Computed values

An In atom (bonded to 7 O at 2.13 to 2.62 Å) in amorphous 3:1:1 indium-gallium-zinc oxide (pristine, quenched model 7) was studied in r2SCAN with semicore states (remark: such values missed their lab check, which had only other elements; a learned potential made the glass), where its quadrupole coupling C_Q of ¹¹⁵In equals -183 MHz.